With r2SCAN on r2SCAN+rVV10 geometries, we obtain for the α-cristobalite SiO₂(101) surface with 4.9 NH₂ groups per nm² (remark: one of several forms of this termination; the surface is metastable, as it has a lower form) an optical dielectric constant ε∞ at the center of a thin slab, perpendicular to the surface of 2.2.
Calculations on amorphous InGaZnO4 (cooled at 270 K/ps) with r²SCAN (remark: a learned potential made the glass) yield an electronic dielectric constant ε∞ of 3.99 and a density of 5.75 g/cm³.
With r2SCAN on r2SCAN+rVV10 geometries, we obtain for GaAs(100)-(2×2), ending in As dimers with one H each an optical dielectric constant ε∞ at the center of a thin slab, perpendicular to the surface of 11.6.
Calculations on AlN(101̄0) with one NH₂ adsorbed at each top-layer Al site and one H at each top-layer N site with r2SCAN on r2SCAN+rVV10 geometries yield an optical dielectric constant ε∞ at the center of a thin slab, perpendicular to the surface of 4.1.
With r2SCAN on r2SCAN+rVV10 geometries, we obtain for bare Ge(111), with adatoms and rest atoms (2×2) (remark: the real surface's full reconstruction is left out) an optical dielectric constant ε∞ at the center of a thin slab, perpendicular to the surface of 17.8.
Calculations on a-In-Al-O with an In:Al atomic ratio of 2:1 with DD-PBE0 (remark: a learned potential made the glass; not checked against measurements) yield an electronic dielectric constant ε∞ of 3.52.
With r2SCAN on r2SCAN+rVV10 geometries, we obtain for β-Si3N4(0001) with 6.0 Cl and 6.0 NH per nm² an optical dielectric constant ε∞ at the center of a thin slab, perpendicular to the surface of 4.1.
Calculations on amorphous In-Ga-Zn oxide (In:Ga:Zn = 2:1:1) with r²SCAN (remark: a learned potential made the glass) yield an electronic dielectric constant ε∞ of 4.17 and a density of 6.10 g/cm³.
With r2SCAN on r2SCAN+rVV10 geometries, we obtain for hydroxylated rutile SnO2(110), with 4.7 terminal OH and 4.7 bridging OH per nm² an optical dielectric constant ε∞ at the center of a thin slab, perpendicular to the surface of 3.9.
Calculations on a-In-Zn-O with an In:Zn atomic ratio of 5:1 with DD-PBE0 (remark: a learned potential made the glass) yield an electronic dielectric constant ε∞ of 4.09.
With DD-PBE0, we obtain for a-Ga-Zn-O with an Ga:Zn atomic ratio of 1:1 (remark: a learned potential made the glass) an electronic dielectric constant ε∞ of 3.27.
With r2SCAN on r2SCAN+rVV10 geometries, we obtain for a fluorinated m-HfO₂(1̄11) slab with 18.3 F atoms per nm² of surface (remark: the surface is metastable, as it has a lower form) an optical dielectric constant ε∞ at the center of a thin slab, perpendicular to the surface of 4.4.
Calculations on amorphous Sn-Zn oxide (Sn:Zn = 1:2) with DD-PBE0 (remark: a learned potential made the glass; not checked against measurements) yield an electronic dielectric constant ε∞ of 3.72.
Calculations on amorphous quaternary In-Ga-Zn-O oxide, In:Ga:Zn = 1:1:2 by atom count with DD-PBE0 (remark: a learned potential made the glass) yield an electronic dielectric constant ε∞ of 3.57.
Calculations on fluorinated β-Ga2O3(010), with 2.9 terminal F and 8.7 bridging F per nm² with r2SCAN on r2SCAN+rVV10 geometries (remark: the surface is metastable, as it has a lower form) yield an optical dielectric constant ε∞ at the center of a thin slab, perpendicular to the surface of 3.7.
Calculations on amorphous In-Ga-Zn oxide (In:Ga:Zn = 3:1:1) with r²SCAN (remark: a learned potential made the glass) yield an electronic dielectric constant ε∞ of 4.26 and a density of 6.27 g/cm³.